Computed values

Crystal; Symmetry; System; Functional; Remark; Result
A15 V3Sn; -; -1.2% strain applied along the [111] axis; PBEsol; -; "DOS near E_F (about ±0.2 eV) 1.585 states/eV per atom; E(ε) − E(0) -0.102 meV/atom; stress along the uniaxial loading direction (positive for tension) -0.059 GPa"
FeCoPI; -; sheet, +3% biaxial strain in its plane; LDA; -; DOS near E_F (about ±0.2 eV) 0.659 states/eV per atom
hexagonal SrAg4Zn; P-6m2; under biaxial strain of +3% in the (0001) plane, other dimensions fixed; rMS-RPBEl; -; "DOS near E_F (about ±0.2 eV) 0.437 states/eV per atom; E(ε) − E(0) 14.20 meV/atom; average of the two in-plane principal stresses (tension taken as positive) 3.387 GPa"
tetragonal Nb5Mo3; P4/mmm; -; r2SCAN; -; DOS near E_F (about ±0.2 eV) 0.816 states/eV per atom
tetragonal Zr5MoCu2; I4/mmm; same cell size and shape as Ti5MoCu2; OFR2; -; DOS near E_F (about ±0.2 eV) 0.900 states/eV per atom
rhombohedral Cu5HF4; R-3m; -; BEEF-vdW; -; DOS near E_F (about ±0.2 eV) 0.379 states/eV per atom
monoclinic Sr2Ni2As2N; C2/m; +1% strain applied along the [001] axis; r2SCAN+rVV10; -; DOS near E_F (about ±0.2 eV) 0.581 states/eV per atom
orthorhombic CrMn3Ni2; Amm2; biaxially strained by +2.4% in the (001) plane; r2SCAN+rVV10; -; "DOS near E_F (about ±0.2 eV) 1.321 states/eV per atom; E(ε) − E(0) 16.71 meV/atom; average of the two in-plane principal stresses (tension taken as positive) 10.19 GPa"
trigonal Ru2NiCu5; P3m1; -; HSE06; -; DOS near E_F (about ±0.2 eV) 0.458 states/eV per atom
monoclinic BaBi2; C2/m; -; PBEsol; doubtful; DOS near E_F (about ±0.2 eV) 0.418 states/eV per atom
hexagonal Zr3ReAl3Si2; P-62m; -; HSE06; -; DOS near E_F (about ±0.2 eV) 0.440 states/eV per atom
Sc5SeP4; R-3m; -; r2SCAN+D3(BJ)-ATM; -; DOS near E_F (about ±0.2 eV) 0.213 states/eV per atom
tetragonal In3GaAs4; I4/mmm; external pressure of 1.5 GPa; PBEsol; -; DOS near E_F (about ±0.2 eV) 0.531 states/eV per atom
tetragonal Ba2Ag4Sn3P; P-4m2; -; GAM; -; DOS near E_F (about ±0.2 eV) 0.464 states/eV per atom
CaLaRu4Ge4; P4/mmm; -; r2SCAN; -; DOS near E_F (about ±0.2 eV) 0.450 states/eV per atom
Ti2Ir4Ni2B; I4/mmm; -; LDA; -; DOS near E_F (about ±0.2 eV) 0.627 states/eV per atom